Computed values

compound, symmetry, case, theory, remark, ¹⁷⁷Hf isotropic hyperfine parameter a_iso [MHz], axial part (A∥ − A_iso)/2 of the ¹⁷⁷Hf hyperfine tensor [MHz]
HfO2, No. 29, "Zr_Hf-Ta_Hf associate, charge -1, spin 1, about C1 symmetry, nucleus: Hf with 7 O at 2.05 to 2.22 Å, 3.46 Å from the atom with the most spin", DD-PBE0 on HSE06 geometries, hardly checked against measurements for such a metal; the electron may be partly the host's own; the isotropic part lacks core polarization, 9.59, -0.30